First-principles data

Hf2AlC [R3m]; r²SCAN; computed band gap Eg 0.0 eV